Calculated properties

monoclinic HfO2 (space group P21/c), C on O's site next to W on Hf's site, charge +1, spin 1/2, on the O site with 4 Hf at a mean 2.20 Å, about C1 symmetry, nucleus: O with 3 Hf at 2.15 to 2.27 Å, 1 W at 2.20 Å, 1 C at 2.44 Å and 1 O at 2.44 Å, 2.44 Å from the atom with the most spin by r2SCAN on HSE06 geometries (remark: this charge is never the stable one) => nuclear quadrupole coupling constant of ¹⁷O -2.75 MHz, ∫(ρ↑ − ρ↓) dV over the atom's Voronoi cell 0.094 electrons